DFT results

* additional molybdenum atom in an amorphous Si-rich SiN:H matrix with 13 atomic percent hydrogen, mean over cells' lowest sites: PBEsol on r2SCAN geometries (remark: not checked against measurements; the glass is a bond-switching model) transition level ε(0/2+) measured from the VBM 0.57 eV
* beta-silicon nitride, B$_{\mathrm{Si}}$-H$_{\mathrm{i}}$ pair, net spin 1 μB at charge -1 and 0 μB at charge -2, in a metastable form at charge -2: DFT (r2SCAN) (remark: one charge is never the lowest (negative U); it has rearranged away from the named sites; the pair isn't bound at some charges; this method missed its lab check) transition level ε(2-/-) measured from the VBM 2.66 eV, transition level ε(2-/-) measured down from the CBM 2.33 eV
* monoclinic Al$_{7}$BN$_{8}$ [#8], Zn$_{\mathrm{i}}$ center, an ordered alloy: hybrid DFT (HSE06) (remark: a lower state may be missing; the guest may have taken a host atom's site; the host's gap may be too narrow; this method missed its lab check) transition level ε(+/2+) measured from the VBM 2.83 eV, transition level ε(+/2+) measured down from the CBM 2.23 eV, transition level ε(0/+) measured from the VBM 3.44 eV, transition level ε(0/+) measured down from the CBM 1.61 eV
* quartz (silica) [#154], Ga$_{\mathrm{Si}}$-H$_{\mathrm{i}}$ pair, net spin 1 μB at charge +1 and 0 μB at charge 0: DD-r2SCAN transition level ε(0/+) measured from the VBM 1.93 eV, transition level ε(0/+) measured down from the CBM 8.65 eV
* 3C-silicon carbide [#216], Ir$_{\mathrm{Si}}$ center: DD-RSH-CAM (remark: spin-orbit coupling matters here, and is left out; less sure for a partly filled d or f shell) transition level ε(0/+) measured from the VBM 2.01 eV, transition level ε(0/+) measured down from the CBM 0.43 eV
* Sn on Bi's site in free-standing monolayer BiOCl: rev-vdW-DF2 (remark: such values missed their lab check) transition level ε(-/+) measured from the VBM 1.42 eV, transition level ε(-/+) measured down from the CBM 1.34 eV, absolute (+1/-1) transition level (vacuum level = 0) -6.24 eV
* a vacancy of S in free-standing monolayer MoSSe (Janus 2H): hybrid DFT (HSE06) (remark: a charge is only barely stable; such values missed their lab check) transition level ε(0/+) measured from the VBM 0.03 eV, transition level ε(0/+) measured down from the CBM 2.08 eV, absolute (+1/0) transition level (vacuum level = 0) -6.04 eV
* B-tantala, Cu$_{\mathrm{i}}$ center: DD-RSH-CAM + a hydrogenic model with r2SCAN's band mass (remark: a lower state may be missing; less sure for a partly filled d or f shell; this method missed its lab check) transition level ε(0/+) measured from the VBM 5.63 eV, transition level ε(0/+) measured down from the CBM 0.03 eV
* aluminum nitride, B$_{\mathrm{Al}}$-Li$_{\mathrm{Al}}$ pair, in its lowest form at each charge: DFT (r2SCAN) (remark: not checked against measurements) transition level ε(2-/-) measured from the VBM 1.55 eV, dε(-1/-2)/dP, referenced to the VBM 0 meV/GPa, linear pressure coefficient of E$_{CBM}$ − ε(-1/-2) 42 meV/GPa
* (N_Se–V_Se) pair, both in one Se plane, in free-standing trigonal-prismatic (2H) monolayer MoSe$_{2}$: hybrid DFT (HSE06) (remark: such values missed their lab check) transition level ε(0/+) measured from the VBM -0.10 eV, transition level ε(0/+) measured down from the CBM 2.08 eV, absolute (+1/0) transition level (vacuum level = 0) -5.83 eV, transition level ε(-/0) measured from the VBM 0.83 eV, transition level ε(-/0) measured down from the CBM 1.14 eV, absolute (0/-1) transition level (vacuum level = 0) -4.89 eV
* oxygen substituting for sulfur in a free-standing black-phosphorus-like puckered SnS monolayer: r2SCAN+rVV10 (remark: an unsure charge correction; such values missed their lab check) transition level ε(0/2+) measured from the VBM -0.28 eV, transition level ε(0/2+) measured down from the CBM 2.15 eV, absolute (+2/0) transition level (vacuum level = 0) -5.23 eV
* diamond cubic Si [Fd-3m], Sb on Si's site next to interstitial Cl, net spin 1 μB at charge +1 and 0 μB at charge 0, in a metastable form at charge +1: DD-r2SCAN (remark: it has rearranged away from the named sites; one charge is never the lowest (negative U); the pair isn't bound at some charges) transition level ε(0/+) measured from the VBM 0.44 eV, transition level ε(0/+) measured down from the CBM 0.71 eV
* zinc-blende ZnSe [F-43m], interstitial P: r2SCAN with HSE06 band edges + a polaron self-interaction correction (remark: a lower state may be missing; a charge may not be stable; the host's gap may be too narrow) transition level ε(-/0) measured from the VBM 1.65 eV, transition level ε(-/0) measured down from the CBM 0.77 eV
* 3R-molybdenum disulphide, Sn$_{\mathrm{Mo}}$ center: G0W0@r2SCAN + r2SCAN+rVV10 relaxation energies (remark: not converged with the cell's size; not checked against measurements) transition level ε(2-/-) measured from the VBM 0.88 eV
* cubic In$_{3}$AlAs$_{4}$ [#215], Ti$_{\mathrm{Al}}$ center, an ordered alloy: r2SCAN+rVV10 with HSE06 band edges (remark: spin-orbit coupling matters here, and is left out; less sure for a partly filled d or f shell; this method missed its lab check) transition level ε(0/+) measured from the VBM 0.80 eV, transition level ε(0/+) measured down from the CBM 0.24 eV
* β-gallium(III) oxide, Re$_{\mathrm{Ga}}$ center, in its lowest form at each charge: DFT (r2SCAN) (remark: not checked against measurements) transition level ε(2+/3+) measured from the VBM 0.50 eV, dε(+3/+2)/dP, referenced to the VBM -7 meV/GPa, linear pressure coefficient of E$_{CBM}$ − ε(+3/+2) 52 meV/GPa